LaYCo2 (Amm2)
functional: PBEsol+DMFT
largest lasting moment of a d shell in the paramagnet: 0.482 μB
largest instantaneous moment of a d shell: 1.490 μB
mass enhancement of the quasiparticles: 1.874

L12 Ni3Sn
functional: PBEsol+DMFT
largest lasting moment of a d shell in the paramagnet: 0.086 μB
largest instantaneous moment of a d shell: 0.985 μB
mass enhancement of the quasiparticles: 1.596

CrIrTe (Cmcm), +2.4% shear strain between [010] and [001]
functional: PBEsol+DMFT
largest lasting moment of a d shell in the paramagnet: 0.251 μB
largest instantaneous moment of a d shell: 2.006 μB
mass enhancement of the quasiparticles: 1.248

FeCr2S4 (C2/m)
functional: PBEsol+DMFT
largest lasting moment of a d shell in the paramagnet: 0.828 μB
largest instantaneous moment of a d shell: 2.132 μB
mass enhancement of the quasiparticles: 1.879